We ran r2SCAN on F on O's site next to Ge on Y's site in cubic Y2O3 [Ia-3] (charge -2, on the Y site with 6 O at 2.25 to 2.33 Å) (remark: such values missed their lab check) and found that its O 1s initial-state CLS (binding-energy scale, perfect-crystal reference) of one atom at a distance of 4.0 Å from the defect centre is -0.58 eV, its O 1s initial-state CLS (binding-energy scale, perfect-crystal reference) of one atom at a distance of 4.1 Å from the defect centre is -0.54 eV and its O 1s initial-state CLS (binding-energy scale, perfect-crystal reference) of one atom at a distance of 4.3 Å from the defect centre is -1.26 eV.
When Ti substituting for Al at the coincidence interface of Al3Sc(111) with N-terminated wurtzite AlN(000-1) (one solute atom per 1.16 nm², matched at 4:13 surface cells, rotated by 13.9°, AlN strained by 3.2% and 3.2%) is calculated with RPBE (remark: the same calculation in r2SCAN missed its lab check; an idealized interface, with no sites tried inside the AlN; the conductor would break within itself first; the fracture surfaces are metastable), the Rice-Wang ΔW_sep per solute, solute retained on the cleaved Al3Sc surface (< 0 embrittling) is 0.54 eV.
We ran rev-vdW-DF2 on the TiN(100) surface with one N atom 4.3 Å below it replaced by Cu (remark: run without spin, though it may be magnetic) and found that its Cu height above the topmost atoms of the clean surface is -4.22 Å, its Cu displacement from the ideal lattice site is 0.08 Å, its Cu–Ti nearest-neighbour distance is 2.28 Å, its net Bader charge of Cu is -0.97 e and its maximal displacement magnitude among host atoms is 0.29 Å.
We ran r2SCAN+rVV10 on a ferroelectric o-phase (Pca21) ZrO2 (001) layer between two grounded W (110) contacts (8 cation planes thick, bcc W strained to fit the film, abrupt single-domain model, polarization counted from cubic fluorite, with 1/2 N added for each outermost cation at its top interface, polarized toward the top interface, at the interface that the polarization points toward) (remark: not checked against measurements; the film reconstructed here) and found that its areal density of contacts between zirconium in the film and tungsten in the electrode is 30.0 per nm², its d_min(Zr_film–W_electrode) is 2.80 Å and its average Zr–W contact length (Zr in the film, W in the electrode) is 3.39 Å.
When N_Se in Mg1 Se4 Zn3 [P-43m, #215] (an ordered alloy, in the growth that favours it most, with chemical potentials relative to the elements of -1.03 eV for N and -1.7 eV for Se) is calculated with r2SCAN with HSE06 band edges + a polaron self-interaction correction (remark: not checked against measurements), the E_f(q = 0, EF = E_VBM) is 2.88 eV.
We ran r2SCAN+rVV10 on Pca2₁ ZrO2 with 6.25% V on cation sites and 3.12% N on anion sites (stress-free, one quasi-random Zr30V2O62N2 cell, single domain, axis 1 the long one and 3 along the polarization as counted from fluorite) and found that its clamped-ion C33 is 425 GPa.
When (CH3)3CNH2 adsorbed on Ir(111) precovered with 2.5 Me-amd per nm² (1.61 nm² cell, Me-amd: N,N'-dimethylacetamidinate) is calculated with RPBE//rev-vdW-DF2 (remark: the same calculation in rev-vdW-DF2 missed its lab check on clean surfaces), the ΔE_ads (negative for stable adsorption) is 0.89 eV.
We ran r2SCAN+rVV10 on a wurtzite Al0.67Sc0.33N(0001) capacitor with short-circuited Mo(110) electrodes (8 cation planes thick, ordered alloy with zigzag chains of the rarer cation, bcc Mo strained to fit the film, single domain, with Mg in place of all the outermost cations at its top interface, polarized toward the top interface) (remark: not checked against measurements; an interface reacted) and found that its electron barrier shift ΔΦe at the upper interface (nonstoichiometric minus stoichiometric) is -0.42 eV.
We ran ωB97M-V/SMD//B3LYP-D4 on the aqueous cleavage of the Ge-Ge bond of GeH2(GeH3)-GeH3 (a cluster model of germanium) by OH⁻ (4 further explicit waters, etchant at 1 mol/L, direct path with no adduct) (remark: this method missed its lab check) and found that its electronic energy of the entrance-channel complex relative to the separated-reactant asymptote is -26.8 kJ mol⁻¹, its electronic energy of the first transition state relative to the separated reactants (Ge-O forms and Ge-Ge breaks) is 45.9 kJ/mol, its electronic energy of the post-cleavage intermediate (new group on the central atom) minus the sum of the electronic energies of the isolated reactants is 22.7 kJ mol⁻¹, its TS2 electronic energy (H transfer, vs. free reactants) is 67.7 kJ mol⁻¹ and its Eel(product complex) − Eel(separated reactants) is -10.1 kJ mol⁻¹.
We ran one-shot HSE06 on r2SCAN+rVV10 orbitals and geometries on a vacuum-separated ZrO2 (001) slab containing 6 cation planes and constructed from the non-centrosymmetric orthorhombic structure (space group Pca2_1) (polar axis c, 1×2 cell, with 2 × (OH⁻ added on the positive face and H⁺ added on the negative face), doped with 1 Nb for Zr and 1 N for O per 53 Å² cell, dopants in the outermost cation layer at the polarization's negative face) (remark: not checked against measurements) and found that its solution energy of Nb taking up monoclinic NbON and giving off monoclinic ZrO2 is -0.687 eV per Nb.
We ran HSE06 + one-dimensional multiphonon theory on N on O's site in hexagonal La2O3 [P-3m1] (net spin 1 μB at charge 0 and 0 μB at charge -1) (remark: the host also self-traps holes; other routes probably dominate; such values missed their lab check badly, and real capture can be far faster) and found that its direct multiphonon hole capture cross-section at 300 K, charge state -1 is 6.1e-22 cm², its direct multiphonon hole capture cross-section at 150 K, charge state -1 is 4.2e-23 cm², its direct multiphonon hole capture cross-section at 450 K, charge state -1 is 7.7e-21 cm², its hole capture coefficient Cp at 300 K by direct multiphonon capture, initial charge state -1 is 4.7e-15 cm³/s and its local Arrhenius activation energy of the cross-section for capturing a hole at charge -1, near 300 K is 0.15 eV.
When the reaction O-H* + SiH3(NiPr2) → O-SiH3* + HNiPr2 (first ligand exchange) on dried amorphous SiO2, with strained, exposed Si and 1.4 free OH per nm² (1.45 nm² cell) is calculated with r2SCAN+rVV10 (remark: one patch of a glass that a learned potential made), the TS bond length of the new H-N bond is 1.07 Å, the TS bond length of the new Si-O bond is 2.65 Å, the TS bond length of the scissile O-H bond is 1.59 Å and the TS bond length of the scissile Si-N bond is 1.85 Å.
When one tungsten adatom on a 1×1 commensurate titanium overlayer two atomic layers thick on Ta(110) is calculated with RPBE (remark: not checked against measurements; the added element's arrangement is assumed), the minimum activation energy for surface diffusion by hopping is 0.271 eV and the adatom–surface atom exchange barrier, Eex is 0.920 eV.
We ran PBEsol on r2SCAN geometries on a single interstitial Ir atom in a-Na2Si2O5 (charge +2, mean over cells) (remark: not checked against measurements; a learned potential made the glass; a lower path may be missing) and found that its energy barrier to migrate 10 Å from the most stable site is 3.28 eV.
When the vapor-phase ligand metathesis of PtHCl(CO)2 with BH3 giving PtH2(CO)2 and BH2Cl is calculated with collision theory for hard spheres 5 Å across (remark: not checked against measurements; no saddle was found, and the real rate may be far lower), the log10 rate constant (upper bound, cm3 molecule-1 s-1, 100 °C, high-P limit) is -9.2, the log10 rate constant (upper bound, cm3 molecule-1 s-1, 200 °C, high-P limit) is -9.2, the log10 rate constant (upper bound, cm3 molecule-1 s-1, 300 °C, high-P limit) is -9.1 and the log10 rate constant (upper bound, cm3 molecule-1 s-1, 400 °C, high-P limit) is -9.1.
We ran ωB97M-V/SMD//B3LYP-D4 on the aqueous cleavage of the Si-H bond of SiH-H on an edge of a ten-atom cage cut from silicon and capped with H, as on a (100) face (a cluster model of silicon) by water (helped by H3PO4) (3 further explicit waters, etchant at 1 mol/L, direct path with no adduct) (remark: this method missed its lab check) and found that its electronic energy of the entrance-channel complex relative to the separated-reactant asymptote is -33.1 kJ mol⁻¹, its ΔE_elec of the TS relative to the reactant asymptote, Si-O forms, Si-H breaks, 4 H transfers is 86.9 kJ mol⁻¹ and its Eel(product complex) − Eel(separated reactants) is -53.4 kJ mol⁻¹.
When vacancy-mediated palladium diffusion in Al1 Mo3 [Pm-3n, #223] (on Mo's site, paired with a vacancy of Mo, rich limits set by the pure elements or spontaneous vacancies, ignoring other compounds) is calculated with PBEsol on r2SCAN geometries (remark: the same calculation in r2SCAN missed its lab check; an upper bound; diffusion in real samples may be far faster), the Ea for diffusion, equilibrium cv, Mo-rich is 5.77 eV and the Ea for diffusion, equilibrium cv, Al-rich is 5.45 eV.
We ran LAK on r2SCAN geometries on an O atom (bonded to 1 In, 1 Ga and 2 Zn at 1.89 to 2.27 Å) in amorphous InGaZnO_x (In/Ga/Zn molar ratio 5/1/6) (defect-free, quenched sample 6) (remark: such values missed their lab check; a learned potential made the glass) and found that its ¹⁷O quadrupole coupling C_Q (eQV_zz/h) is -2.56 MHz.
We ran G0W0@ωB97X-D3(BJ)//ωB97X-D3(BJ) on gaseous RuF(OH) (name: fluoro(hydroxo)ruthenium) (remark: not checked against measurements) and found that its ionization energy of occupied level 1, counted from the highest, degenerate levels grouped is 9.6 eV, its ionization energy of occupied level 2, counted from the highest, degenerate levels grouped is 9.8 eV, its ionization energy of occupied level 3, counted from the highest, degenerate levels grouped is 10.2 eV, its ionization energy of occupied level 4, counted from the highest, degenerate levels grouped is 10.8 eV, its ionization energy of occupied level 5, counted from the highest, degenerate levels grouped is 11.6 eV and its ionization energy of occupied level 6, counted from the highest, degenerate levels grouped is 11.8 eV.
We ran TASK on r2SCAN geometries on GaAlAs2 (P-4m2) with C on 6.25% of the As sites (1.4×10²¹ cm⁻³) (ordered alloy, periodic array of neutral dopants, at the undoped r2SCAN lattice, no spin-orbit coupling) (remark: not checked against measurements) and found that its number of free holes per dopant atom is 1.
We ran r2SCAN on an O vacancy near the interfaces of ZrO2 over SiO2 on Si(001) (4.7 Å into the amorphous ZrO2 from interface 3, the second interface of SiO2 with ZrO2, at a site bonded to 3 Zr) (remark: one site in one model; shallow levels aren't counted) and found that its equilibrium trap charge state with EF at Ev of Si is 1 e and its stable charge state at the Si CBM is 0.00 e.
We ran PBEsol on HSE06 geometries on an O vacancy with added 2 H (charge +4; 1.9 Å into the amorphous InGaZnO4 from the interface; nearest its centre are Ga at 1.2 Å, O at 1.3 Å and H at 1.5 Å) in a stack of a-Al2O3-coated a-InGaZnO4 (remark: atoms' shifts narrowly missed their lab check; one small model of the interface; includes a wider rearrangement of the stack; atoms move off their sites; the passivant doesn't stay bonded at the defect) and found that its initial-state Ga 2p BE with the defect minus that without it, for one atom 3.7 Å from the defect center is 0.43 eV, its defect-induced O 1s core-level binding energy shift (initial-state approximation, single atom at 3.9 Å from the defect centre, lower-valued of 2 groups there) is 0.04 eV, its defect-induced initial-state O 1s binding-energy shift for one atom 3.9 Å from the defect center (higher-valued of 2 site types at that distance) is 0.76 eV, its initial-state O 1s BE with the defect minus that without it, for one atom 4.0 Å from the defect center is 1.07 eV, its initial-state O 1s BE with the defect minus that without it, for one atom 4.1 Å from the defect center is 0.93 eV and its initial-state O 1s BE with the defect minus that without it, for one atom 4.3 Å from the defect center is 0.72 eV.
When Si2H6 adsorbed on Cl-terminated Si(111), with one Cl on each top Si atom (coverage 0.87 per nm², intact) is calculated with r2SCAN+rVV10 (remark: not checked against measurements; at best metastable, as a reacted form is lower in r2SCAN+rVV10), the binding energy to the surface (negative if bound) is -0.20 eV.
When the aqueous cleavage of the Si-N bond of Si(SiH3)3-NHSiH3 (a cluster model of silicon-rich nitride) by water (3 further explicit waters, in pure water, associative path) is calculated with r2SCAN-D4/SMD//B3LYP-D4 (remark: this method missed its lab check; in ωB97M-V/SMD it lies below a neighboring minimum, so is no barrier from that side), the first transition-state Gibbs energy referenced to infinitely separated reactants (silicon–oxygen bond formation and 2 hydrogen transfers, 25 °C) is 87.7 kJ mol⁻¹ and the relative Gibbs energy of TS2 (Si-N cleavage and H transfer, 25 °C, separated reactants = 0) is 83.9 kJ mol⁻¹.